| formula | system | functional | remark | ΔH_298 with respect to the isolated reactants [kJ/mol] |
|---|---|---|---|---|
| the reactant complex of the gas-phase abstraction TaH3Cp2 + Br → TaH2Cp2 + HBr | doublet | r2SCAN-D4//ωB97X-D3(BJ) | not checked against measurements; strong spin-orbit coupling is left out | 9.8 |
| product adduct of the vapor-phase abstraction step Ga(C2H5)3 + NH2 → Ga(C2H4)(C2H5)2 + NH3 | doublet | ωB97M-V//ωB97X-D3(BJ) | not checked against measurements | -126.7 |